First-principles data

(10-12) pentatitanium trisilicide surface [P63/mcm, No. 193] by r²SCAN => surface formation energy 2.14 J/m2
polar orthorhombic hafnium(IV) oxide [Pca21, No. 29] by DD-r²SCANH with spin-orbit coupling => smallest vertical gap relative to the band gap Eg, both from DD-r2SCANH 0.28 eV
Bi4Te3 [R-3m, No. 166] by r²SCAN+rVV10 => ρ 8.24 g/cm³, energy above the lowest-energy combination of other phases 9 meV atom⁻¹, energy of cohesion 2.72 eV per atom, DOS at the Fermi level 0.04 per eV per atom [observed: Bi4Te3 (pilsenite, R-3m): density 8.45 g/cm³]
Ca3Ag2Ge [P-3m1, No. 164] by r²SCAN => Ep,mid/Ep,max of the three principal plasma energies 1, flat-surface absorptance averaged over the solar spectrum 39 %, visible light transmission (VLT) at 200 nm film thickness 0.00 %, plasmonic quality factor −ε1/ε2 at 555 nm 0.45, reflectance (555 nm) 53 %, polarization-dependent reflectance difference (555 nm) 6 points